| compound | space group | case | method | remark | result |
|---|---|---|---|---|---|
| FeCo₄ | I4/mmm, No. 139 | (110) slab, t_film = 3.5 Å | DFT-PBE | - | magnetic moment 2.03 μB/atom |
| InGa3SbP3 | R3m | - | PBEsol+D3(BJ)-ATM | - | V/N 22.7 Å³ per atom |
| ZnO | - | (10-10) film, about 8 Å thick | DFT-PBEsol | - | VBM depth below vacuum 5.85 eV |
| Pb3SO6 | P21/m | sheet, 2 layers | rev-vdW-DF2 | - | cleavage energy 0.66 J/m2 |
| VMnP | P4/nmm, No. 129 | (100) slab, t_film = 6.9 Å | DFT-PBE | doubtful | surface formation energy 2.10 J/m2 |
| TiMoGe2Si2 | C2 | (100) surface, 6.3 Å film | DFT-PBE | - | D(E) averaged from about 0.2 eV below to about 0.2 eV above EF 0.695 states/eV per atom |
| SmMn2Si2 | I4/mmm | As substituting for Si, 1 in 10 | DFT-PBEsol | - | substitution energy E_sub -0.54 eV |
| ordered Zr₀.₅Ti₀.₅Si | Pmn2₁, No. 31 | (100) slab, t_film = 5.5 Å | DFT-PBEsol | - | D(E) averaged from about 0.2 eV below to about 0.2 eV above EF 0.554 states/eV per atom |
| CuPt-ordered GaP₀.₅As₀.₅ | R3m, No. 160 | neutral As on the P site (As_P), relative to the pure elements, supercell of 28 atoms | PBEsol+D3 | doubtful: it includes the strain energy of another functional's geometry | formation energy 0.02 eV |
| MgLiSn | F4̄3m, No. 216 | (110) slab, t_film = 4.5 Å | DFT-PBEsol | - | ⟨dNN⟩ 2.836 angstrom; distance between the top and bottom atomic planes of the slab 3.457 angstrom; shortest interatomic distance d_min 2.833 angstrom |
| GaAlO₃ | R32, No. 155 | neutral Al-site vacancy (V_Al), relative to the pure elements, supercell of 40 atoms | MACE-MPA-0 (machine-learned potential) | - | formation energy 11.83 eV |
| K₂MgCl₄ | I4/mmm, No. 139 | (100) slab, t_film = 7.4 Å | PBE+D3(BJ) | - | electron affinity 1.92 eV |